Nb₃TaAsP₃ (Cm) was studied in DFT (PBEsol), where its shortest distance from Ta to its first shell of neighbours equals 2.503 Å and its longest distance from Ta to its first shell of neighbours equals 2.594 Å.
NbTaO₅ (Pm) was studied in DFT-LDA (remark: doubtful), where its shortest distance from Ta to its first shell of neighbours equals 1.905 Å and its longest distance from Ta to its first shell of neighbours equals 2.136 Å.
Within DFT (PBEsol), TaZrSi₂ (P2₁/m) is found to have a shortest distance from Ta to its first shell of neighbours of 2.626 Å and a longest distance from Ta to its first shell of neighbours of 2.794 Å.
Within r2SCAN meta-GGA, TaVO5 (P21/m) (-1% uniaxial strain along [100]) (remark: doubtful: the cell's symmetry or starting geometry may have kept it from a lower structure) is found to have a shortest distance from Ta to its first shell of neighbours of 1.902 Å.
Within DFT (PBEsol), TaTi₃Si₈ (Cm) is found to have a shortest distance from Ta to its first shell of neighbours of 2.589 Å and a longest distance from Ta to its first shell of neighbours of 2.872 Å.
W₃TaS₈ (Cm) was studied in PBE+D3(BJ), where its shortest distance from Ta to its first shell of neighbours equals 2.437 Å and its longest distance from Ta to its first shell of neighbours equals 2.466 Å.
W₃Ta₂Ge₅Si₅ (Cm) was studied in DFT (PBEsol), where its shortest distance from Ta to its first shell of neighbours equals 2.656 Å and its longest distance from Ta to its first shell of neighbours equals 2.741 Å.
NbTaLiNaO₆ (C2) was studied in DFT (PBE), where its shortest distance from Ta to its first shell of neighbours equals 1.963 Å and its longest distance from Ta to its first shell of neighbours equals 2.052 Å.